Computed values

ordered Cs₁.₅Rb₀.₅Se (P4̄m2); WC; hole mass (harmonic mean over directions): 2.437 m_e
Pb3SnS3Se (R3m); r²SCAN; hole mass (harmonic mean over directions): 0.114 m_e
TiKFrCl₆ (F4̄3m); HSE (remark: doubtful); hole mass (harmonic mean over directions): 2.187 m_e
ordered BeZnS₀.₅Te₁.₅ (Pmm2); AM05; hole mass (harmonic mean over directions): 0.289 m_e
ZnPb₄S₅ (I4̄m2); r2SCAN+rVV10; hole mass (harmonic mean over directions): 0.655 m_e
Sr2ZnO3 (Immm); DFT-LDA; hole mass (harmonic mean over directions): 1.491 m_e
SrCa3Se8 (P2); OFR2 (remark: doubtful); hole mass (harmonic mean over directions): 0.836 m_e
GaIn₂NaF₆ (Fm3̄m); DFT-LDA; hole mass (harmonic mean over directions): 1.672 m_e; shear modulus (Hill average): 17.34 GPa; Young's modulus (Hill average): 47.50 GPa; elastic constant C11: 100.8 GPa; elastic constant C12: 40.78 GPa; elastic constant C44: 11.80 GPa